Computed values

According to DFT (LDA), Ti2Fe4SnC (space group P4/mmm) (-2.4% biaxial strain in the (100) plane) has a V/N of 10.8 A^3/atom.
According to DFT (PBEsol), Ti3VO8 (space group No. 65) (remark: doubtful: the average over energy may be far from the value at the Fermi level itself, and can even change the other way) has a density of states N(E) averaged over approximately EF ± 0.4 eV of 0.289 states/eV per atom and a spin polarization ratio near the Fermi energy of 83.59 %.
At the MS2 level, NbWMo5 (space group No. 42) (-1.6% uniaxial deformation along [001]) shows a density of states N(E) averaged over approximately EF ± 0.2 eV of 0.504 states/eV per atom.
According to DFT (PBEsol), Nb3CO2 (space group P-3m1) has a V/N of 11.0 A^3/atom.
According to DFT (r2SCAN), a 2D sheet of In3GaSe3S (biaxially strained in plane by +1.2%) (remark: doubtful) has a mh* (harmonic average over directions) of 4.978 m_0.
According to SevenNet-0 (machine-learned potential), CoCuAl2 (space group No. 123) (-1.5% uniaxial deformation along [100]) has a V/N of 12.6 A^3/atom.
At the HSE06@PBE level, tungstenite (tungsten disulfide) (space group No. 194) (-0.75% uniaxial deformation along [11-20]) shows a calculated band gap of 1.48 eV. In the lab, unstrained WS2 (P63/mmc) shows a band gap of 1.3 eV (approximate).
At the CHGNet 0.3.0 (machine-learned potential) level, TiTaO4 (space group No. 166) (remark: without LO-TO splitting) shows a top zone-centre optical mode of 564 cm⁻¹.
According to DFT (r2SCAN), CoCu (space group R-3m) (remark: doubtful: it includes the strain energy of another functional's geometry) has an E_f of 0.11 eV per atom.
According to DFT (LDA), ZnSn3O4 (space group No. 99) (at p = 0.5 GPa) has a V/N of 16.1 A^3/atom.
At the PET-OMAD-S (machine-learned potential) level, HfVN2 (space group R-3m) shows an E_f of -1.50 eV per atom.
At the rigid-ion Morse (force field) level, SnGe2O6 (space group No. 21) shows a V/N of 19.2 A^3/atom.